First-principles data

- Fr<sub>2</sub>ScAgCl<sub>6</sub> (space group Fm-3m): GGA-PBEsol (remark: doubtful) electron effective mass m* 5.96 m_0
- Sn<sub>3</sub>Se<sub>2</sub>S<sub>4</sub> (space group P-1): r2SCAN+D3(BJ) (remark: doubtful) electron effective mass m* 0.40 m_0
- GaSF (space group R3m), sheet, 1 layer: rVV10 electron effective mass m* 0.21 m_0
- LiMgCl<sub>2</sub>Br (space group P2<sub>1</sub>/m): SG4 electron effective mass m* 0.37 m_0
- Zn<sub>2</sub>GaPN<sub>4</sub> (space group Pmn2<sub>1</sub>): HSE electron effective mass m* 0.31 m_0
- Ba2SnSiS6 (space group C2): GGA-PBEsol electron effective mass m* 0.61 m_0
- Ga<sub>4</sub>TeSe<sub>2</sub>S (space group Pm): HLE17 electron effective mass m* 0.23 m_0
- Cs2PdS2 (space group Immm): GGA-PBEsol (remark: doubtful) electron effective mass m* 1.11 m_0